[GGA-PBE] orthorhombic Al3B5Sb8 (#44) (remark: doubtful: it includes the strain energy of another functional's geometry): formation energy from the elements = 0.59 eV atom⁻¹
[GGA-PBE] orthorhombic Ti2VCo3Si3 (#38): formation energy from the elements = -0.71 eV atom⁻¹
[PET-OMAD-S (machine-learned potential)] tetragonal PdAgCu2 (#123): formation energy from the elements = -0.03 eV atom⁻¹
[r²SCAN] orthorhombic Sc2TiO5 (#36) (remark: doubtful: it includes the strain energy of another functional's geometry): formation energy from the elements = -3.69 eV atom⁻¹